At the DFT (r2SCAN) level, SrAl2ZrO6 in I-42m shows a CBM effective mass of 1.24 m₀.

According to optB88-vdW, ordered Si0.25Ge0.75O2 in C2, #5 has a hole effective mass m_h* harmonically averaged over directions of 2.829 m₀.

At the MACE-MPA-0 (machine-learned potential) level, Pb2RuSnO6 in P4/mmm (remark: without LO-TO splitting) shows a top zone-centre optical mode of 704 1/cm.

Measurements on BaTiO3 (tetragonal, P4mm) find a smallest direct gap of 3.05 eV (single crystal, 298 K, from k^2 extrapolation, optical absorption edge). At the DFT-PBEsol level, rhombohedral BTO in R3m, #160 shows a calculated direct gap E_g,dir of 2.669 eV.